DFT results

- dimerized Ge(100) (2×1) fully covered by OH/H pairs, one per dimer, with the OH groups in line along one side of the row, surface Ge atom (bonded to O and 2 Ge, and to C of the adsorbate; 1.5 Å below the adsorbate-free surface's top heavy atom) beside reacted C2H4 (inserted into a surface Ge-Ge bond), surface coverage 0.78 nm⁻²: HSE06 ΔSCF on r²SCAN+rVV10 geometries (remark: a 3p hole stands in for the 3d one; other products may be lower) Ge 3d5/2 binding energy (referenced to the vacuum level of the adsorbate-free surface, calibrated to one measured line) 34.60 eV, Ge 3d5/2 binding energy shift relative to the substrate peak 0.65 eV
- Si0.5Ge0.5(100), with OH on each dimer's Si and H on its Ge, on alternate sides of the row, surface Ge atom (bonded to H, Si and Ge, and to N of the adsorbate; 1.6 Å below the adsorbate-free surface's top heavy atom) beside reacted NF3 (split into F2N (on Ge) and F (on Si)), coverage 0.82 per nm²: PBEsol ΔSCF on r²SCAN+rVV10 geometries (remark: one random arrangement of the alloy; a 3p hole stands in for the 3d one; other products may be lower) Ge 3d5/2 binding energy (referenced to the vacuum level of the adsorbate-free surface, calibrated to one measured line) 34.08 eV, Ge 3d5/2 binding energy shift relative to the substrate peak 0.71 eV